1. amorphous InGaZnO4 of low density (5.24 g/cm³), O atom (bonded to 3 In and 1 Zn; 3.11 Å from the defect) at interstitial H (charge -1; as a hydroxyl; nearest metals Zn at 2.3 Å, Zn at 2.6 Å, In at 2.9 Å, In at 3.0 Å and In at 3.3 Å): r²SCAN (remark: not checked against measurements; a learned potential made the glass; metals trap two of the electrons, and in HSE06 such forms are almost never as stable as charge +1; without the cell's charged background, about 0.2 eV higher per unit of positive charge; with the core hole its sign may differ) O 1s binding energy shift without final-state effects, relative to the O average in the defect-free film 0.18 eV, O 1s binding energy shift without final-state effects, relative to the same atom in the absence of the defect -0.34 eV